DFT results

HfZr2TiO8 in Cmm2, -4.5% biaxial strain in the (001) plane by PET-OMAD-S+D3(BJ) (machine-learned potential) => energy difference ΔE with respect to the unstrained lattice 57.36 meV per atom, mean biaxial stress (tension positive) -17.99 GPa
B27 FeB, -2% biaxial strain parallel to (001) by GGA-PBE (remark: doubtful) => energy difference ΔE with respect to the unstrained lattice 10.36 meV per atom
monoclinic GeSiO$_4$ in C2, #5, uniaxially strained by +3% along [001] by r²SCAN => energy difference ΔE with respect to the unstrained lattice 0.632 meV per atom, σ (uniaxial, tension positive) 0.382 GPa
monoclinic Nb$_3$Ta$_3$As$_2$P$_4$ in Cm, #8, -2% biaxial strain parallel to (001) by PET-OMAD-S (machine-learned potential) => energy difference ΔE with respect to the unstrained lattice 10.86 meV per atom, mean biaxial stress (tension positive) -5.615 GPa
tetragonal Ti$_2$SrBaO$_6$ in I4mm, #107, +4.5% [100] uniaxial strain, lateral dimensions fixed by PET-OMAD-S (machine-learned potential) => energy difference ΔE with respect to the unstrained lattice 22.77 meV per atom, σ (uniaxial, tension positive) 12.62 GPa
pyrite-type CdS$_2$, +3% [111] uniaxial strain, lateral dimensions fixed by PET-OMat-S (machine-learned potential) => energy difference ΔE with respect to the unstrained lattice 5.107 meV per atom, σ (uniaxial, tension positive) 2.440 GPa
sellaite (MgF$_2$), -0.5% biaxial strain parallel to (001) by PBE+D3(BJ) => energy difference ΔE with respect to the unstrained lattice 0.558 meV per atom, mean biaxial stress (tension positive) -0.926 GPa
tetragonal AlGaN$_2$ in P4/mmm, #123, uniaxially strained by -1% along [001] by GGA-PBE => energy difference ΔE with respect to the unstrained lattice 0.855 meV per atom, σ (uniaxial, tension positive) -2.681 GPa